Computed values

DFT-LDA predicts that Ag2GeTe3 [Imm2] has a density of states within about 0.2 eV of the Fermi energy of 0.217 states/eV per atom.
r²SCAN+rVV10 predicts that orthorhombic Ta2NiIrPt2Zn2 [C222, No. 21] (+1.6% biaxial strain in the (001) plane) has a density of states within about 0.2 eV of the Fermi energy of 0.575 states/eV per atom, an E_strained − E_unstrained of 9.716 meV/atom and a direction-averaged in-plane stress σ_ip (positive for tension) of 6.697 GPa.
DFT-LDA predicts that cubic Ta3Ru [Pm-3n, No. 223] has a density of states within about 0.2 eV of the Fermi energy of 0.629 states/eV per atom.
r2SCAN meta-GGA gives monoclinic MgAgInGa [Cm, No. 8] a density of states within about 0.2 eV of the Fermi energy of 0.253 states/eV per atom, an average Fermi velocity of 10.51 10⁵ m/s, a free-carrier plasma energy averaged over all directions of 6.212 eV and a bulk resistivity × MFP, directional mean of 14.41 10⁻¹⁶ Ω m².
HSE06 hybrid DFT predicts that In3Al2N2As3 [R3m] has a density of states within about 0.2 eV of the Fermi energy of 0.098 states/eV per atom.
r2SCAN meta-GGA gives rhombohedral Ba2MgCu [R3m, No. 160] a density of states within about 0.2 eV of the Fermi energy of 0.867 states/eV per atom and an average Fermi velocity of 3.692 10⁵ m/s.
optB86b-vdW predicts that Ir2AgZn3 [Cmmm] has a density of states within about 0.2 eV of the Fermi energy of 0.207 states/eV per atom.
HSE06 hybrid DFT predicts that tetragonal RhPdZnAl [P4mm, No. 99] (at 12 GPa) has a density of states within about 0.2 eV of the Fermi energy of 0.197 states/eV per atom and an average Fermi velocity of 8.449 10⁵ m/s.
WC predicts that VIr2Ni2 [C2/m] (remark: doubtful: the average over energy may be far from the value at the Fermi level itself, and can even change the other way) has a density of states within about 0.2 eV of the Fermi energy of 1.294 states/eV per atom.
HSE12s gives hexagonal HfTe [P-6m2, No. 187] (at 2 GPa) a density of states within about 0.2 eV of the Fermi energy of 0.088 states/eV per atom.
WC predicts that tetragonal YRuRhAs2 [I-4m2, No. 119] has a density of states within about 0.2 eV of the Fermi energy of 0.454 states/eV per atom.
TM predicts that rhombohedral BaPdCuGa [R3m, No. 160] (-1.5% biaxial strain in the (0001) plane) has a density of states within about 0.2 eV of the Fermi energy of 0.647 states/eV per atom, an average Fermi velocity of 5.003 10⁵ m/s and a direction-averaged in-plane stress σ_ip (positive for tension) of -2.583 GPa.